First-principles data

According to PET-MAD-S 1.6 (machine-learned potential), ZrGe₂N₄ [I-42d] has an E_form of -0.6 eV/atom.

According to DFT (r2SCAN), Cd4SSe3 [Amm2] has an E_form of -0.8 eV/atom.

At the MS-PBEl level, Hf₂Ni₂Au [P4/mbm] (remark: doubtful: it includes the strain energy of another functional's geometry) shows an E_form of -0.6 eV/atom.

At the hybrid DFT (HSE06) level, YNiIn₂ [Cmcm] shows an E_form of -0.6 eV/atom.

At the DFT (r2SCAN) level, Au₅Ag₄Al [P4/mmm] shows an E_form of -0.1 eV/atom.

At the PET-MAD-S 1.6 (machine-learned potential) level, SrBiCuS₂Te [Cmcm] shows an E_form of -0.9 eV/atom.

At the DFT (LDA) level, Pd₅Te [Cmmm] (remark: doubtful: it includes the strain energy of another functional's geometry) shows an E_form of -0.1 eV/atom.

At the DFT (PBEsol) level, Hf2AlN MAX phase [P63/mmc] shows an E_form of -1.2 eV/atom.